With PBEsol on HSE06 geometries, we obtain for Cu replacing B in BN in F-43m, cubic (charge -1, spin 1/2, about Cs symmetry, nucleus: B with 4 N at 1.49 to 1.58 Å, 2.6 Å from the atom with the most spin) an isotropic hyperfine parameter a for ¹¹B of 0.33 MHz, a ¹¹B anisotropic hyperfine constant b (A∥ = a + 2b) of 1.12 MHz, a nuclear quadrupole coupling constant of ¹¹B of -0.64 MHz and a Voronoi spin population of the atom of 0.000 electrons.